Calculated properties

bare Ir(111), surface Ir atom (bonded to 9 Ir, and to Si of the adsorbate; 0.1 Å above the adsorbate-free surface's top heavy atom) beside the adsorbed product of the step SiHMe3 → SiMe3* + H*, coverage 0.98 per nm²
functional: r²SCAN ΔSCF on r²SCAN+rVV10 geometries
remark: its lab check passed, but had no case like this; the product may have lower forms
Ir 4f7/2 core-level binding energy relative to E_F (calibrated against one experimental peak): 60.33 eV
iridium 4f7/2 core-electron binding energy shift (ΔCEBE) from the same level in the substrate: -0.48 eV
initial-state contribution to the substrate-referenced iridium 4f7/2 binding-energy shift: -0.64 eV
final-state component of the Ir 4f7/2 CLS (referenced to the substrate line): 0.16 eV